ωB97M-V//ωB97X-D3(BJ) gives the gas-phase dissociation Mo(NtBu)2(NMe2)⁺ → Mo(NtBu)2 + NMe2⁺ (remark: not checked against measurements; a ground state's spin is unsure; the ion is taken intact, though it has a lower isomer) a reaction energy for dissociation at 0 K of 5.97 eV. ωB97M-V//ωB97X-D3(BJ) gives the gas-phase dissociation NHEt⁻ → NEt + H⁻ (parent molecule: ethylaminyl radical) (remark: not checked against measurements) a reaction energy for dissociation at 0 K of 3.40 eV. ωB97M-V//ωB97X-D3(BJ) predicts that the gas-phase dissociation WO2Me⁻ → W(O)Me⁻ + O (remark: not checked against measurements) has a reaction energy for dissociation at 0 K of 7.91 eV. ωB97M-V//ωB97X-D3(BJ) predicts that the gas-phase dissociation CuCl(SMe2)⁻ (rearranged) → Cu(SMe2)⁻ (as loosely held pieces) + Cl (remark: not checked against measurements; the double hybrid and the other functionals disagree; a ground state's spin is unsure) has a reaction energy for dissociation at 0 K of 5.22 eV. ωB97M-V//ωB97X-D3(BJ) gives the gas-phase dissociation TiBr3⁻ → TiBr2⁻ + Br (remark: not checked against measurements; unsure, as CCSD(T) disagrees; a ground state's spin is unsure) a reaction energy for dissociation at 0 K of 4.59 eV. ωB97M-V//ωB97X-D3(BJ) gives the gas-phase dissociation ClNO2⁻ (much stretched) → ClNO + O⁻ (remark: not checked against measurements) a reaction energy for dissociation at 0 K of 4.10 eV. ωB97M-V//ωB97X-D3(BJ) gives gas-phase NCO elimination from AlH2(NCO)⁻ yielding AlH2⁻ (remark: not checked against measurements) a reaction energy for dissociation at 0 K of 4.84 eV. ωB97M-V//ωB97X-D3(BJ) gives the gas-phase dissociation BO2⁻ → BO + O⁻ (remark: not checked against measurements) a reaction energy for dissociation at 0 K of 8.57 eV. ωB97M-V//ωB97X-D3(BJ) predicts that the gas-phase Cl-loss channel [GeHCl2]⁺ → [GeHCl]⁺ + Cl (remark: not checked against measurements) has a reaction energy for dissociation at 0 K of 3.73 eV. ωB97M-V//ωB97X-D3(BJ) gives gas-phase NCO elimination from SeCl(NCO)⁻ yielding SeCl⁻ (remark: not checked against measurements) a reaction energy for dissociation at 0 K of 2.33 eV. ωB97M-V//ωB97X-D3(BJ) predicts that the gas-phase dissociation SiMe3I⁻ (in loosely held pieces) → SiMe3⁻ + I (remark: not checked against measurements; the ion is at best metastable; a dipole-bound anion wouldn't show in this basis) has a reaction energy for dissociation at 0 K of 2.38 eV. ωB97M-V//ωB97X-D3(BJ) gives the gas-phase dissociation AlMe(NH2)2⁺ → Al(NH2)2⁺ + CH3 (remark: not checked against measurements) a reaction energy for dissociation at 0 K of 1.29 eV. ωB97M-V//ωB97X-D3(BJ) gives the Ag⁻ + S dissociation channel of gas-phase AgS⁻ (remark: not checked against measurements; unsure, as CCSD(T) disagrees) a reaction energy for dissociation at 0 K of 3.12 eV. ωB97M-V//ωB97X-D3(BJ) predicts that the gas-phase dissociation Mo(CO)2(PH3)⁻ → Mo(CO)(PH3)⁻ (rearranged) + CO (remark: not checked against measurements) has a reaction energy for dissociation at 0 K of 0.91 eV. ωB97M-V//ωB97X-D3(BJ) gives the gas-phase dissociation AlF3(NHMe2)⁺ (in loosely held pieces) → AlF2(NHMe2) + F⁺ (remark: not checked against measurements) a reaction energy for dissociation at 0 K of 14.99 eV. ωB97M-V//ωB97X-D3(BJ) gives RuOCl4⁺(g) dissociating from its rearranged geometry to RuOCl3⁺(g) and Cl(g) (remark: not checked against measurements) a reaction energy for dissociation at 0 K of 1.31 eV. ωB97M-V//ωB97X-D3(BJ) gives the gas-phase dissociation InCl2(NH3)⁺ → InCl2⁺ + NH3 (remark: not checked against measurements) a reaction energy for dissociation at 0 K of 2.02 eV. ωB97M-V//ωB97X-D3(BJ) gives the gas-phase dissociation TaEt⁺ (rearranged) → Ta + C2H5⁺ (remark: not checked against measurements; an atom's spin-orbit lowering may be too small) a reaction energy for dissociation at 0 K of 3.55 eV. ωB97M-V//ωB97X-D3(BJ) gives the gas-phase dissociation Ru(allyl)2(CO)2⁺ → Ru(allyl)2(CO)⁺ + CO (remark: not checked against measurements) a reaction energy for dissociation at 0 K of 0.75 eV. ωB97M-V//ωB97X-D3(BJ) gives the gas-phase dissociation AsMe2(NHMe)⁺ → AsMe2 + NHMe⁺ (rearranged) (remark: not checked against measurements) a reaction energy for dissociation at 0 K of 1.03 eV. ωB97M-V//ωB97X-D3(BJ) gives the gas-phase dissociation MoCl(NCMe)2⁺ → Mo(NCMe)2 + Cl⁺ (NCMe: acetonitrile) (remark: not checked against measurements) a reaction energy for dissociation at 0 K of 12.43 eV. ωB97M-V//ωB97X-D3(BJ) predicts that the gas-phase Br-loss channel [SrBr2]⁺ → [SrBr]⁺ + Br (remark: not checked against measurements) has a reaction energy for dissociation at 0 K of 1.09 eV. ωB97M-V//ωB97X-D3(BJ) gives the gas-phase dissociation AlH2(nPr)⁺ → AlH2⁺ + nPr (remark: not checked against measurements) a reaction energy for dissociation at 0 K of 1.60 eV. ωB97M-V//ωB97X-D3(BJ) predicts that gas-phase elimination of an atomic oxygen anion from NCO⁻ to leave CN (parent molecule: the neutral radical of the isocyanato ligand) (remark: not checked against measurements; unsure, as CCSD(T) disagrees) has a reaction energy for dissociation at 0 K of 8.18 eV.